## the aqueous cleavage of the Si-O bond of Si(OH)3-OSiF3 (a cluster model of SiO2) by HF2⁻, 3 further explicit waters, etchant at 1 mol/L, associative path
ωB97M-V/C-PCM//B3LYP-D4 results
remark: this method missed its lab check
largest free energy barrier at 25 °C measured from the reactants or any preceding minimum: 30.5 kJ/mol
log10 of the reaction rate per bond in 1/s from the Eyring equation at 25 °C with 1 M etchant: 7.5

## the aqueous cleavage of the Si-N bond of Si(NHSiH3)3-NH2 (a cluster model of silicon nitride) by acid hydrolysis with H3O⁺, 3 further explicit waters, etchant at 1 mol/L, associative path
r2SCAN-D4/SMD//B3LYP-D4 results
remark: this method missed its lab check; ωB97M-V's Si-N barriers are far below those from measured etch rates
largest free energy barrier at 25 °C measured from the reactants or any preceding minimum: 31.2 kJ/mol
log10 of the reaction rate per bond in 1/s from the Eyring equation at 25 °C with 1 M etchant: 7.3

## aqueous oxidation of the Si-Si bond of SiH(OSiH3)(SiH3)-SiH3 (a cluster model of silicon's native oxide) by H2O2, with 3 extra water molecules treated explicitly, 1 mol L⁻¹ etchant, oxidation via a multistep mechanism
r2SCAN-D4/SMD//B3LYP-D4 results
remark: this method missed its lab check
largest free energy barrier at 25 °C measured from the reactants or any preceding minimum: 60.5 kJ/mol
log10 of the reaction rate per bond in 1/s from the Eyring equation at 25 °C with 1 M etchant: 2.2

## oxidation of Si(SiH3)2(OH)-SiH3 (a cluster analogue of silicon) at its Si-Si linkage by H2O2 plus HCl in aqueous media, 3 more explicit waters, c(etchant) = 1 mol/L, etchant preassembled, oxidation in multiple steps
LC-ωPBE-D3(BJ)/SMD//B3LYP-D4 results
remark: this method missed its lab check
largest free energy barrier at 25 °C measured from the reactants or any preceding minimum: 135.4 kJ/mol
log10 of the Eyring rate constant per bond (s⁻¹) at 25 °C and 1 M preassociated etchant: -10.9

## aqueous cleavage of the Si-O bond of Si(OH)3-OB(OH)3⁻ (a cluster model of borosilicate glass) by acid hydrolysis with H3O⁺, explicit solvation by 3 further H2O, 1 mol dm⁻³ etchant, by an associative mechanism
PBE0-D3(BJ)/SMD//B3LYP-D4 results
remark: this method missed its lab check
largest free energy barrier at 25 °C measured from the reactants or any preceding minimum: 65.2 kJ/mol
log10 of the reaction rate per bond in 1/s from the Eyring equation at 25 °C with 1 M etchant: 1.4

## silicon–fluorine bond hydrolysis in Si(OH)3-F by liquid water, pure water, 3 explicit water molecules added, associative alternative to the lowest pathway identified
PBE0-D3(BJ)/SMD//B3LYP-D4 results
remark: this method missed its lab check
largest free energy barrier at 25 °C measured from the reactants or any preceding minimum: 76.4 kJ/mol

## the aqueous cleavage of the Sn-O bond of Sn(OH)3-OSn(OH)3 (a cluster model of SnO2) by HF2⁻ with NH4⁺, 3 further explicit waters, etchant at 1 mol/L, its parts already together, a path on which the metal first binds the new group
ωB97M-V/SMD//B3LYP-D4 results
remark: this method missed its lab check; the metal has fewer neighbors than in many solids, so may react far more easily than its film; the metal may hold too few waters; ωB97M-V's barriers on metals are below measured ones; forms with a further bridge, which can be much lower, were left out
largest free energy barrier at 25 °C measured from the reactants or any preceding minimum: 54.2 kJ/mol
log10 of the Eyring rate constant per bond (s⁻¹) at 25 °C and 1 M preassociated etchant: 3.3

## OH⁻ attack on a Si(OH)3-OSiH3 cluster representing SiO2 with Si–O bond rupture in aqueous medium, explicit solvation by 3 further H2O, 1 mol dm⁻³ etchant, by an associative mechanism
DLPNO-CCSD(T)/CBS//B3LYP-D4 plus ωB97M-V/SMD solvation results
remark: this method missed its lab check
largest free energy barrier at 25 °C measured from the reactants or any preceding minimum: 57.9 kJ/mol
log10 of the reaction rate per bond in 1/s from the Eyring equation at 25 °C with 1 M etchant: 2.6

## two-HF pathway for Si–O cleavage in the SiF3-OSiH3 model of SiO2 in aqueous solution, microsolvated by 3 additional H2O, c(preassociated etchant) = 1 mol/L, associative path
LC-ωPBE-D3(BJ)/SMD//B3LYP-D4 results
remark: this method missed its lab check
largest free energy barrier at 25 °C measured from the reactants or any preceding minimum: 31.7 kJ/mol
log10 of the Eyring rate constant per bond (s⁻¹) at 25 °C and 1 M preassociated etchant: 7.2

## aqueous cleavage of the Si-H bond of Si(OSiH3)(SiH3)(OH)-H (a cluster model of silicon with oxygen) by HF, microsolvated by 3 extra waters, 1 mol/L etchant, associative route, not the most favorable path found
PBE0-D3(BJ)/SMD//B3LYP-D4 results
remark: this method missed its lab check
largest free energy barrier at 25 °C measured from the reactants or any preceding minimum: 63.8 kJ/mol

## the aqueous cleavage of the Y-O bond of Y(OH)F(H2O)-OY(OH)2(H2O) (a cluster model of Y2O3) by HCl, 3 further explicit waters, etchant at 1 mol/L, its parts already together, an alternative to the lowest path found, a path on which the metal first binds the new group
LC-ωPBE-D3(BJ)/SMD//B3LYP-D4 results
remark: this method missed its lab check; the metal has fewer neighbors than in many solids, so may react far more easily than its film; the metal may hold too few waters; ωB97M-V's barriers on metals are below measured ones; forms with a further bridge, which can be much lower, were left out
largest free energy barrier at 25 °C measured from the reactants or any preceding minimum: 51.3 kJ/mol

## aqueous cleavage of the Si-O bond of Si(OH)2-O in the ring Si(OH)2O(Si(OH)2O)2 (a cluster model of strained SiO2) by water (helped by H3PO4), explicit solvation by 3 further H2O, 1 mol dm⁻³ etchant, by an associative mechanism
r2SCAN-D4/SMD//B3LYP-D4 results
remark: this method missed its lab check
largest free energy barrier at 25 °C measured from the reactants or any preceding minimum: 55.7 kJ/mol
log10 of the reaction rate per bond in 1/s from the Eyring equation at 25 °C with 1 M etchant: 3.0

## Si–Si acid hydrolysis of SiH(SiH3)(OH)-SiH3 (silicon cluster model, aqueous, with H3O⁺), 3 additional explicit H₂O, etchant at 1 mol L⁻¹, alternative pathway (direct, no adduct) rather than the lowest found
ωB97M-V/C-PCM//B3LYP-D4 results
remark: this method missed its lab check; probably too high, as the hydronium must stay beside the bond
largest free energy barrier at 25 °C measured from the reactants or any preceding minimum: 178.0 kJ/mol

## Hf(OH)3-OSi(OH)3 + OH⁻ reaction in water (Hf–O bond breaking, Hf silicate cluster model), reactants plus 3 explicit H2O, etchant conc. 1 M, hydrolysis route
ωB97M-V/SMD//B3LYP-D4 results
remark: this method missed its lab check; the metal has fewer neighbors than in many solids, so may react far more easily than its film; the metal may hold too few waters; ωB97M-V's barriers on metals are below measured ones; forms with a further bridge, which can be much lower, were left out
largest free energy barrier at 25 °C measured from the reactants or any preceding minimum: 55.3 kJ/mol
log10 of the reaction rate per bond in 1/s from the Eyring equation at 25 °C with 1 M etchant: 3.1

## Si-O hydrolysis step in acidic wet etching of SiO2 (modeled by the SiF3-OSi(OSiH3)3 cluster) with aqueous H3O⁺, explicit solvation by 3 further H2O, 1 mol dm⁻³ etchant, by an associative mechanism
r2SCAN-D4/SMD//B3LYP-D4 results
remark: this method missed its lab check; probably too high, as the hydronium must stay beside the bond
largest free energy barrier at 25 °C measured from the reactants or any preceding minimum: 63.7 kJ/mol
log10 of the reaction rate per bond in 1/s from the Eyring equation at 25 °C with 1 M etchant: 1.6

## HF2⁻ attack on a Ga(OH)2(H2O)-NHGa(OH)2(H2O) cluster representing GaN with Ga–N bond rupture in aqueous medium, 3 additional explicit water molecules, 1 M etchant, alternative to the lowest pathway found, incoming group binds to the metal first
PBE0-D3(BJ)/SMD//B3LYP-D4 results
remark: this method missed its lab check; the metal has fewer neighbors than in many solids, so may react far more easily than its film; the metal may hold too few waters; ωB97M-V's barriers on metals are below measured ones; forms with a further bridge, which can be much lower, were left out
largest free energy barrier at 25 °C measured from the reactants or any preceding minimum: 58.1 kJ/mol